Simulation summary

Q: What does LAK on r2SCAN geometries give for an O atom (bonded to 1 In, 1 Ga and 1 Zn; 2.46 Å from the defect) at an O vacancy holding one H (charge +1; as H on metal; the missing O was bonded to 2 Ga and 1 Zn; nearest metals Zn at 2.2 Å, Ga at 2.2 Å, Ga at 2.4 Å, Zn at 2.8 Å and Ga at 3.2 Å) in amorphous InGaZnO4 (remark: such values missed their lab check; a learned potential made the glass)?
A: The C_Q (e²qQ/h) of ¹⁷O is 4.86 MHz.

Task: estimate the r2SCAN+rVV10 result for an isolated slab of 3 cation layers cleaved from bulk Fm-3m fluorite CeO$_{2}$ parallel to (111) (without adsorbed species) (remark: not checked against measurements).
Answer: average bond length d$_{avg}$ of surface O coordinated to 3 metal atoms 2.34 Å, average q$_{Bader}$ of surface O bound to 3 cations -1.19 e, average bond length d$_{avg}$ of surface O coordinated to 4 metal atoms 2.34 Å and average q$_{Bader}$ of surface O bound to 4 cations -1.18 e

Q: What does transition-state theory on optB88-vdW//r2SCAN+rVV10 give for the reaction [C2H2N3]H* + HfCl4 → [C2H2N3]HfCl3* + HCl at a full inhibitor layer of 1,2,4-triazole (bound by triazole → C2H3N3*; 3.8 per nm²) on clean (0001) surface of ruthenium (supercell area 1.57 nm², p$_{gas}$ = 10 Pa) (remark: not checked against measurements; from a constrained structure, not a true saddle; the true top may be higher; with estimated vibrations)?
A: The log10 of the net rate per site in s⁻¹ at 150 °C, ignoring competing reactions is -6.5, the log10 of the net rate per site in s⁻¹ at 250 °C, ignoring competing reactions is -2.7 and the log10 of the net rate per site in s⁻¹ at 350 °C, ignoring competing reactions is -0.2.

Q: What does r2SCAN ΔSCF on r2SCAN+rVV10 geometries give for a surface Si atom (bonded to 4 Ni, and to S of the adsorbate; level with the adsorbate-free surface's top heavy atom) beside reacted MeSH (split into CH3S (on Si) and H (on Si)) on bare NiSi(010), in the setting Pnma, whose b is the shortest axis (coverage 0.89 per nm²) (remark: its lab check passed, but had no case like this; the thin slab distorts; the surface is metastable, as it has a lower form; other products may be lower)?
A: The Si 2p3/2 binding energy (referenced to the Fermi level, calibrated to one measured line) is 99.46 eV, the ΔE$_{B}$(Si 2p3/2) relative to the substrate line is -0.11 eV, the Si 2p3/2 BE shift from the substrate line (initial-state part only) is 0.02 eV and the Si 2p3/2 XPS shift due to final-state effects, measured from the substrate's own peak is -0.13 eV.

Q: What does HISS give for a-InGaZnO (In:Ga:Zn = 2:1:1) with one O atom replaced by N (in place of an O atom that was bonded to four In atoms at 2.10, 2.17, 2.19 and 2.38 Å) (remark: a learned potential made the glass; not checked against measurements, and a related check on crystals missed; one site in one model; includes a lasting rearrangement of the glass)?
A: The (+/-) CTL below the CBM is 1.43 eV and the (+/-) CTL above the VBM is 1.94 eV.

Q: What does r2SCAN+rVV10 give for the band of the antisymmetric Si-C stretch of CH3 bonded to Si (mixed with the rock of CH3 bonded to Si; motion of the slab's own bonds; the lower in wavenumber of 2 such; one mode per cell) at the reacting site after the step N-H* + SiMe3(NMe2) → N-SiMe3* + HNMe2 on α-cristobalite SiO2(101) with 4.9 NH2 per nm² (1.6 nm² cell) (remark: such values missed their lab check in r2SCAN+rVV10; one of several forms of this termination; the product may have lower forms; less sure, as it couples to atoms that were held)?
A: The harmonic frequency is 681 cm⁻¹.

Task: estimate the rev-vdW-DF2 result for an ordered monolayer of the phosphonic acid C10H6F17O3P (R-PO(OH)2 → RPO3H* + ½ H2, R = 1H,1H,2H,2H-perfluorodecyl) on bare Cu(100) (2.63 molecules per nm², 1 per cell) (remark: not checked against measurements).
Answer: energy of reaction per attached molecule starting from the unfunctionalised substrate and the gas (negative if downhill) -2.22 eV, SAM formation energy per area vs the unfunctionalized surface and gas-phase precursor (favorable when negative) -5.8 eV/nm² and bare-surface work function Φ$_{0}$ 4.81 eV

Q: What does scalar-relativistic MP2 give for a two-atom system of uncharged F and Ba in free space (lowest electronic state found, classical scattering, repulsive part of the potential, vs. center-of-mass energy) (remark: not checked against measurements)?
A: The cross section for momentum transfer at an energy of 100 eV is 3.23 Å², the cross section for momentum transfer at an energy of 300 eV is 2.03 Å², the cross section for momentum transfer at an energy of 1000 eV is 1.01 Å² and the cross section for momentum transfer at an energy of 3000 eV is 0.466 Å².

Task: estimate the DFT-LDA result for wurtzite-structure GaN with 16.7% of its cation sites occupied by B (zero stress, single Ga$_{40}$B$_{8}$N$_{48}$ SQS, homogeneous polarization switching via the nonpolar h-BN-like phase).
Answer: switched charge density along c divided by two (P$_{s}$) 145.6 μC/cm2

Task: estimate the hybrid DFT (HSE06) result for wurtzite AlN with Lu on 4.17% of the cation sites (stress-free, one quasi-random Al46Lu2N48 cell, single domain) (remark: not checked against measurements).
Answer: elastic constant C$_{11}$ 385 GPa, elastic constant C$_{12}$ 140 GPa, elastic constant C$_{13}$ 114 GPa, elastic constant C$_{33}$ 353 GPa and elastic constant C$_{44}$ 116 GPa

Task: estimate the HISS result for a-InGaZnO (In:Ga:Zn = 3:2:1) with one O atom replaced by F (O site with Zn–O = 2.01 Å and In–O = 2.04, 2.10 Å before defect formation) (remark: a learned potential made the glass; not checked against measurements; one site in one model).
Answer: (+/-) CTL below the CBM -0.49 eV

Task: estimate the ωB97X-D3(BJ) result for the product complex for the gas-phase silylation reaction Rh(CH$_{2}$CHCH$_{2}$)$_{3}$ + Si$_{2}$H$_{6}$ → Rh(CH$_{2}$CHCH$_{2}$)$_{2}$(SiH$_{3}$) + SiH$_{3}$CH$_{2}$CHCH$_{2}$ (singlet spin state).
Answer: d(Si–C) for the bond formed by the reaction 1.88 Å and Mayer bond index of the Si-C bond that the reaction creates 1.04